Simulation summary

hexagonal K₅LiSe₃ (P-62m), at 2 GPa / HSE06@PBE / calculated smallest direct gap 2.314 eV
tetragonal ScTaO₄ (P-4m2) / DFT-PBE / lattice constant a 3.519 Å / lattice constant c 5.247 Å / density 7.407 g/cm³ / mean distance to the nearest neighbour 2.024 Å
GaAlP2 (P-4m2) / DFT-PBEsol / lowest optical phonon at the zone centre (negative if imaginary) 116.5 cm⁻¹ / mean electronic relative permittivity 9.466
InScN2 (P-4m2) / PET-OMAD-S (machine-learned potential) / elastic constant C44 55.13 GPa / Poisson's ratio (Hill average) 0.357 / longitudinal speed of sound in a polycrystal 6.071 km/s / transverse speed of sound in a polycrystal 2.864 km/s / elastic Debye temperature 390.5 K